Simulation summary

compound & system & functional & remark & adsorption energy for molecular (undissociated) adsorption, negative if favourable [eV] \\
\hline
bare ruthenium(0001) & HfCl4 adsorbed on a full inhibitor layer of HCOOH (bound by HCOOH → CHO2* + ½ H2; 7.6 per nm²), less one molecule per cell,, 1.57 nm² of surface per supercell & optB88-vdW//r²SCAN+rVV10 & not checked against measurements; the inhibitors move aside, over an unknown barrier & -1.80 \\
β-Si$_3$N$_4$(0001) surface with OH and NH densities of 6.0 and 6.0 nm⁻², respectively & Hf(NO3)4 adsorbed, 1.50 nm² of surface per supercell & HSE06-D3(BJ)//r²SCAN+rVV10 & not checked against measurements; includes a surface proton's move; the slab has a lower form & -1.69 \\
bare tungsten(110) & bis(ethylbenzene)molybdenum adsorbed on a full inhibitor layer of aniline (bound by aniline → C6H6N* + ½ H2; 2.0 per nm²), 1.48 nm² of surface per supercell & r²SCAN+rVV10 & not checked against measurements; a structure isn't fully relaxed & -1.20 \\
non-crystalline SiO$_2$ with 4.1 surface OH groups per square nanometer & tricarbonyl(trimethylenemethane)ruthenium adsorbed on a full inhibitor layer of 1,2,4-triazole (bound by triazole + OH* → C2H2N3* + H2O; 3.4 per nm²), less one molecule per cell,, 1.45 nm² of surface per supercell & r²SCAN+rVV10 & not checked against measurements; one patch of a glass that a learned potential made; the slab has a lower form & -0.66 \\
bare molybdenum(110) & bis(ethylcyclopentadienyl)ruthenium adsorbed on a full inhibitor layer of pyridine (bound by pyridine → C5H4N* + ½ H2; 4.6 per nm²), less one molecule per cell,, 1.54 nm² of surface per supercell & optB88-vdW//r²SCAN+rVV10 & not checked against measurements & -1.10 \\
non-crystalline Al$_2$O$_3$ with 7.2 surface OH groups per square nanometer & trichloro(cyclopentadienyl)hafnium adsorbed, 1.11 nm² of surface per supercell & rev-vdW-DF2//r²SCAN+rVV10 & not checked against measurements; includes a surface proton's move; one patch of a glass that a learned potential made; the slab has a lower form & -1.56 \\
non-crystalline HfO$_2$ with 6.7 surface OH groups per square nanometer & pentanenitrile adsorbed, 1.19 nm² of surface per supercell & HSE06-D3(BJ)//r²SCAN+rVV10 & not checked against measurements; one patch of a glass that a learned potential made & -1.23 \\
TiN(111) capped by 1 ML O in the next-layer N positions, with one in three O bearing H & RuO4 adsorbed, 0.93 nm² of surface per supercell & r²SCAN+rVV10 & not checked against measurements; includes a rearrangement of the surface & -3.50 \\
Si(100) (2×1) reconstructed surface with every dimer atom capped by one H & (1,3-cyclohexadiene)(p-cymene)ruthenium adsorbed, 1.18 nm² of surface per supercell & r²SCAN+rVV10 & not checked against measurements; crowded by its periodic images & -0.75 \\
hydroxylated monoclinic ZrO2(-111), with 4.5 bridging OH per nm² & MoO2Cl2 adsorbed on a full inhibitor layer of acetic acid (bound by AcOH + OH* → C2H3O2* + H2O; 4.5 per nm²), 1.33 nm² cell & HSE06-D3(BJ)//r²SCAN+rVV10 & not checked against measurements; includes a rearrangement of the surface & -2.00 \\
wurtzite-type CoO(0001) surface with a bridging OH coverage of 5.7 nm⁻² (model of the native oxide of Co) & tetrakis(dimethylamido)hafnium adsorbed on a full inhibitor layer of acetylacetone (enol) (bound by Hacac + OH* → C5H7O2* + H2O; 2.8 per nm²), 1.40 nm² of surface per supercell & optB88-vdW//r²SCAN+rVV10 & not checked against measurements; this method nearly closes the oxide's gap & -0.94 \\
bare copper(111) & HfCl4 adsorbed on a full inhibitor layer of ethanol (bound by EtOH → C2H5O* + ½ H2; 4.7 per nm²), less one molecule per cell,, 1.48 nm² of surface per supercell & rev-vdW-DF2//r²SCAN+rVV10 & not checked against measurements; includes a rearrangement of the surface; the inhibitors move aside, over an unknown barrier & -2.11 \\